Simulation summary

Crystal	Space group	Method	Calculated band gap [eV]
SnPb$_{7}$Cs$_{8}$O$_{12}$	Pm, No. 6	HSE06	3.07